Relaxed structures from a DFT study of atomic N adsorbed on bare Ge(111), with adatoms and rest atoms (2×2)

They can include metastable forms and reference structures, such as a clean host or a free molecule. Learned potentials proposed many of the starting structures, and made any amorphous part.

A slab (Ge75H12N, net moment 1 μB), relaxed in r2SCAN+rVV10 with the first 36 atoms held:
88
Lattice="13.8561 0 0 -6.928 11.9997 0 0 0 27" pbc="T T F"
H 0.021 0.011 5.003
H 6.934 0.01 5
H 3.463 1.998 5.003
H 10.391 2.024 5.003
H 0.006 4.01 5
H 6.949 4.011 5.003
H 3.463 6.024 5.003
H 10.391 5.998 5.003
H 0.021 8.011 5.003
H 6.934 8.01 5
H -3.465 10.024 5.003
H 3.463 9.998 5.003
Ge 0 0 6.544
Ge 6.928 0 6.544
Ge 3.464 2 6.544
Ge 10.392 2 6.544
Ge 0 4 6.544
Ge 6.928 4 6.544
Ge -3.464 6 6.544
Ge 3.464 6 6.544
Ge 0 8 6.544
Ge 6.928 8 6.544
Ge -3.464 10 6.544
Ge 3.464 10 6.544
Ge 4.619 0 7.36
Ge 11.547 0 7.36
Ge 1.155 2 7.36
Ge 8.083 2 7.36
Ge -2.309 4 7.36
Ge 4.619 4 7.36
Ge 1.155 6 7.36
Ge 8.083 6 7.36
Ge -2.309 8 7.36
Ge 4.619 8 7.36
Ge -5.773 10 7.36
Ge 1.155 10 7.36
Ge 11.552 0.009 9.833
Ge 8.065 1.928 9.79
Ge 1.145 2.01 9.816
Ge -2.228 4.012 9.782
Ge 4.633 4.015 9.833
Ge 1.11 5.946 9.79
Ge 8.035 6.063 9.77
Ge -2.292 8.013 9.823
Ge 4.698 8.008 9.786
Ge 8.076 9.995 9.813
Ge 1.106 10.074 9.793
Ge -2.294 11.992 9.818
Ge 9.239 4.007 10.219
Ge 2.309 8.007 10.228
Ge 2.313 0.01 10.6
Ge -4.608 7.992 10.62
Ge -1.157 2.003 10.697
Ge 5.765 2.003 10.674
Ge 2.326 3.991 10.673
Ge -1.166 6.022 10.724
Ge 5.772 6.004 10.733
Ge -1.162 10 10.739
Ge 5.776 10.015 10.695
Ge 2.335 11.994 10.73
Ge 9.289 4.009 12.6
Ge 2.356 8.041 12.611
Ge 9.155 7.954 13.051
Ge -4.602 11.981 13.079
Ge 9.074 0.011 13.234
Ge 5.969 1.916 13.191
Ge -1.099 2.162 13.182
Ge 2.177 4.12 13.189
Ge -1.03 5.862 13.225
Ge 5.911 6.174 13.244
Ge 5.843 9.905 13.183
Ge -1.06 10.106 13.238
Ge 3.538 2.094 13.407
Ge 10.34 2.098 13.745
Ge 10.383 5.91 13.731
Ge 13.815 0.038 13.829
Ge 7.1 4.052 13.765
Ge 3.471 6.161 13.772
Ge 0.149 7.997 13.75
Ge 3.424 9.932 13.769
Ge -3.454 9.9 13.889
Ge 7.05 8.075 14.348
Ge 0.023 3.983 14.455
Ge -0.007 11.993 14.477
Ge 9.279 4.024 15.184
Ge 2.322 8.02 15.199
N -3.899 9.869 15.648
Ge -5.222 9.336 16.59

A slab (Ge75H12N, net moment 1 μB), relaxed in r2SCAN+rVV10 with the first 36 atoms held:
88
Lattice="13.8561 0 0 -6.928 11.9997 0 0 0 27" pbc="T T F"
H 0.021 0.011 5.003
H 6.934 0.01 5
H 3.463 1.998 5.003
H 10.391 2.024 5.003
H 0.006 4.01 5
H 6.949 4.011 5.003
H 3.463 6.024 5.003
H 10.391 5.998 5.003
H 0.021 8.011 5.003
H 6.934 8.01 5
H -3.465 10.024 5.003
H 3.463 9.998 5.003
Ge 0 0 6.544
Ge 6.928 0 6.544
Ge 3.464 2 6.544
Ge 10.392 2 6.544
Ge 0 4 6.544
Ge 6.928 4 6.544
Ge -3.464 6 6.544
Ge 3.464 6 6.544
Ge 0 8 6.544
Ge 6.928 8 6.544
Ge -3.464 10 6.544
Ge 3.464 10 6.544
Ge 4.619 0 7.36
Ge 11.547 0 7.36
Ge 1.155 2 7.36
Ge 8.083 2 7.36
Ge -2.309 4 7.36
Ge 4.619 4 7.36
Ge 1.155 6 7.36
Ge 8.083 6 7.36
Ge -2.309 8 7.36
Ge 4.619 8 7.36
Ge -5.773 10 7.36
Ge 1.155 10 7.36
Ge 4.63 0.011 9.815
Ge 8.011 1.928 9.808
Ge 1.163 1.995 9.817
Ge -2.244 3.998 9.785
Ge 4.67 3.994 9.808
Ge 1.123 5.954 9.775
Ge 8.046 6.068 9.783
Ge -2.329 8.045 9.817
Ge 4.714 8.02 9.792
Ge 8.066 9.992 9.815
Ge 1.125 10.081 9.785
Ge 11.563 0.025 9.862
Ge 9.224 3.994 10.223
Ge 2.323 8.013 10.206
Ge 2.359 4.007 10.571
Ge -1.184 6.043 10.621
Ge -4.609 11.973 10.593
Ge 9.257 0.01 10.732
Ge -1.13 2.036 10.749
Ge 5.771 5.993 10.713
Ge 9.232 8.005 10.695
Ge -1.153 10.011 10.696
Ge 5.778 10.021 10.749
Ge 5.734 1.994 10.783
Ge 9.129 3.932 12.612
Ge 2.319 8.042 12.593
Ge 2.273 0.012 13.016
Ge 2.596 4.009 13.013
Ge -1.249 6.001 13.111
Ge 5.929 6.135 13.217
Ge 9.084 7.982 13.183
Ge -1.102 10.105 13.187
Ge 2.053 11.967 13.232
Ge 12.583 1.737 13.279
Ge 5.692 1.843 13.317
Ge 5.807 9.773 13.25
Ge 0.296 4.215 13.622
Ge 3.502 6.189 13.716
Ge 10.191 2.059 13.805
Ge 6.957 3.944 13.772
Ge 10.212 5.842 13.778
Ge 0.13 8.007 13.75
Ge 3.375 9.912 13.793
Ge -3.472 9.971 13.808
Ge 6.953 11.8 14.048
Ge 3.298 1.954 14.221
N -0.212 2.754 14.541
Ge 6.967 7.962 14.48
Ge -0.084 11.954 14.481
Ge 9.152 3.974 15.231
Ge 2.303 7.97 15.207
Ge 0.824 1.667 15.722

A slab (Ge75H12N, net moment 3 μB), relaxed in r2SCAN+rVV10 with the first 36 atoms held:
88
Lattice="13.8561 0 0 -6.928 11.9997 0 0 0 27" pbc="T T F"
H 0.021 0.011 5.003
H 6.934 0.01 5
H 3.463 1.998 5.003
H 10.391 2.024 5.003
H 0.006 4.01 5
H 6.949 4.011 5.003
H 3.463 6.024 5.003
H 10.391 5.998 5.003
H 0.021 8.011 5.003
H 6.934 8.01 5
H -3.465 10.024 5.003
H 3.463 9.998 5.003
Ge 0 0 6.544
Ge 6.928 0 6.544
Ge 3.464 2 6.544
Ge 10.392 2 6.544
Ge 0 4 6.544
Ge 6.928 4 6.544
Ge -3.464 6 6.544
Ge 3.464 6 6.544
Ge 0 8 6.544
Ge 6.928 8 6.544
Ge -3.464 10 6.544
Ge 3.464 10 6.544
Ge 4.619 0 7.36
Ge 11.547 0 7.36
Ge 1.155 2 7.36
Ge 8.083 2 7.36
Ge -2.309 4 7.36
Ge 4.619 4 7.36
Ge 1.155 6 7.36
Ge 8.083 6 7.36
Ge -2.309 8 7.36
Ge 4.619 8 7.36
Ge -5.773 10 7.36
Ge 1.155 10 7.36
Ge 4.629 0.005 9.822
Ge 11.553 0.006 9.831
Ge 8.051 1.932 9.783
Ge 1.159 2.009 9.821
Ge -2.222 4.009 9.783
Ge 4.624 4.002 9.834
Ge 1.116 5.937 9.783
Ge 8.032 6.061 9.77
Ge -2.297 8.014 9.821
Ge 4.698 8.004 9.785
Ge -5.773 10.012 9.811
Ge 1.102 10.077 9.793
Ge 9.243 4.004 10.22
Ge 2.305 8.008 10.228
Ge -4.615 7.997 10.623
Ge 2.316 0.01 10.655
Ge 9.26 0.001 10.728
Ge -1.148 1.997 10.705
Ge 5.773 2.006 10.706
Ge 2.321 4.001 10.703
Ge -1.162 6.025 10.723
Ge 5.765 5.993 10.733
Ge -1.171 10.006 10.742
Ge 5.78 10.011 10.697
Ge 9.265 3.991 12.6
Ge 2.334 8.016 12.609
Ge 9.143 7.943 13.05
Ge 2.331 0.013 13.115
Ge 9.053 0.003 13.224
Ge 5.893 1.897 13.187
Ge -1.097 2.153 13.187
Ge 2.187 4.051 13.182
Ge -1.038 5.846 13.217
Ge 5.893 6.154 13.241
Ge 5.825 9.896 13.179
Ge -1.078 10.105 13.236
Ge 10.37 5.894 13.742
Ge 13.818 0.019 13.848
Ge 3.511 2.066 13.845
Ge 10.334 2.092 13.755
Ge 7.074 4.014 13.764
Ge 3.441 6.127 13.768
Ge 0.134 7.992 13.76
Ge 3.402 9.916 13.774
Ge -3.486 9.909 13.909
Ge 7.035 8.062 14.354
Ge 6.903 0.009 14.481
Ge 0.037 3.983 14.463
Ge 9.259 4.018 15.188
Ge 2.316 8.004 15.2
N -3.882 9.814 15.675
Ge -5.183 9.254 16.628
